Computed values

| formula | symmetry | method | density of states at the Fermi level [per eV per atom] |
|---|---|---|---|
| triclinic NiPt | P1, triclinic | r2SCAN | 0.84 |
| tetragonal Gd2Pd2Cd | P4/mbm, tetragonal | r2SCAN | 0.63 |
| tetragonal Ta4Mo | I4/mmm, tetragonal | r2SCAN | 1.08 |
| Cs3Pb4Cl12 | Im-3 | r2SCAN+rVV10 | 0.17 |
| rhombohedral LaY2MgAu4 | R-3m, rhombohedral | r2SCAN | 0.62 |
| tetragonal PdPt7Si2 | I4/mmm, tetragonal | r2SCAN | 0.48 |
| orthorhombic Ag5Al3 | Fmm2, orthorhombic | r2SCAN | 0.32 |
| tetragonal Ti5VFe4 | P4/mmm, tetragonal | r2SCAN | 0.46 |
| Sc6C2Sb3 | I4/mmm | r2SCAN | 0.36 |
| monoclinic Rb2Pa2PuTe6 | C2/m, monoclinic | r2SCAN+rVV10 | 0.52 |
| orthorhombic Sm2ReC2 | Pnma, orthorhombic | r2SCAN | 0.37 |
| orthorhombic Y2Ir3Ge4 | Cmce, orthorhombic | r2SCAN | 0.36 |
| rhombohedral Y4AgAu2 | R-3m, rhombohedral | r2SCAN | 0.84 |
| monoclinic Ni3Sn5Sb | P2/m, monoclinic | r2SCAN | 0.42 |
| tetragonal BaCa3Mg4 | P4/mmm, tetragonal | r2SCAN | 0.86 |
| HfTiCoCu | F-43m | r2SCAN | 0.45 |